With HSE06-D3(BJ)//r²SCAN+rVV10 with a ωB97M-V cluster correction, we obtain for the etch step (*O)SiF3 + CH3F(g) → *OCH3 + SiF4(g) (CH3F breaking the last Si-O back bond; once the site has reacted with 2 HF) on amorphous SiO2 with 4.1 F per nm² (at the Si that starts bonded to F at 1.56, F at 1.57, F at 1.57 and O at 1.60 Å, whose 1.60 Å bond breaks, 1.45 nm² cell) (remark: not checked against measurements; one patch of a glass that a learned potential made; one site of one small amorphous model; the surface is metastable, as it has a lower form) an adsorption energy before reaction (negative if bound) of -0.34 eV, a reaction energy (from the separated reactants to the separated products) of -0.02 eV, a reaction energy (from the separated reactants to the adsorbed products, before desorption) of -0.01 eV and a desorption energy of the gaseous product of 0.00 eV.